{"compound": "NaLiGa2Ge2Se8", "space_group": "P-4", "method": "r2SCAN+rVV10", "magnetic moment [μB/atom]": 0.0}
{"compound": "intermetallic YPt2Al", "space_group": "#194", "method": "DFT (r2SCAN)", "cell volume per atom [Å3/atom]": 19}